Calculated properties

| crystal | symmetry | case | method | remark | result |
|---|---|---|---|---|---|
| P63mc ZnO containing 1.2×10²¹ cm⁻³ of Ge_Zn substitutional defects (2.78% of Zn sites) | - | neutral dopants in a periodic supercell, undoped r2SCAN lattice parameters, without SOC | TASK on r2SCAN geometries | not checked against measurements; the Fermi level is uncertain | Fermi level above the conduction band edge 1.624 eV |
| ScCl3 | R-3 | - | optB88-vdW//rev-vdW-DF2 | not checked against measurements; has imaginary modes | harmonic enthalpy of formation at 298 K (from solid Sc and Cl2 gas at 1 bar) -2.393 eV/atom |
| decomposition of surface-bound MoO₂Br₂ to surface-bound MoO₂Br and bromine adatom on Mo(110) | - | - | optB88-vdW//rev-vdW-DF2 | the same calculation in rev-vdW-DF2 missed its lab check; it probably has a faster way to split | activation barrier from the adsorbed reactant 0.25 eV; energy of the transition state relative to the gas-phase reactant -5.12 eV |
| hexagonal elemental ruthenium | No. 194 | substitutional Ni solute on the Ru site at the core of a basal-slip ⟨a⟩ edge dislocation, b = 1/3⟨11-20⟩, ξ ∥ ⟨1-100⟩, gliding on (0001), periodic images of the defect 9.3 Å apart along the line | DFT-PBEsol | - | distance from Ni to its nearest atom (at the core) 2.45 Å; Löwdin charge of Ni (at the core) 0.42 e; distance of its best site from the core's centre 1.5 Å; excess Voronoi volume of its best site in the clean core -2.6 % |